First-principles data

At the rev-vdW-DF2 level, ordered In0.875Ga0.125Se (space group No. 160) (remark: doubtful: it includes the strain energy of another functional's geometry) shows a formation energy per atom of -0.48 eV per atom.
At the PBEsol+D3 level, LaBiIn2O6 (space group No. 31) (remark: doubtful: it includes the strain energy of another functional's geometry) shows a formation energy per atom of -2.09 eV per atom.
At the PBEsol level, TiPt2 (space group No. 71) shows a formation energy per atom of -0.90 eV per atom.
At the r2SCAN level, PdPt2F9 (space group No. 150) (remark: doubtful: it includes the strain energy of another functional's geometry) shows a formation energy per atom of -1.34 eV per atom.
At the PET-MAD-S 1.6 (machine-learned potential) level, ordered Cs0.5K0.5CdP (space group No. 164) shows a formation energy per atom of -0.48 eV per atom.
According to HSE06, Pt4In (space group No. 74) (remark: doubtful: it includes the strain energy of another functional's geometry) has a formation energy per atom of -0.37 eV per atom.
At the LDA level, Mg2HgSe3 (space group No. 9) (remark: doubtful: it includes the strain energy of another functional's geometry) shows a formation energy per atom of -0.83 eV per atom.
At the PBEsol level, Cs2SnPbSe6 (space group No. 1) shows a formation energy per atom of -0.58 eV per atom.
According to r2SCAN, Hf3ZnGa3 (space group No. 12) has a formation energy per atom of -0.52 eV per atom.
According to PBEsol, Hf4Ni3P8 (space group No. 115) has a formation energy per atom of -1.00 eV per atom.
According to r2SCAN, Y2Al3S6 (space group No. 5) has a formation energy per atom of -1.40 eV per atom.
According to PET-OMat-S (machine-learned potential), Fe8Pt6CoPd (space group No. 2) has a formation energy per atom of -0.18 eV per atom.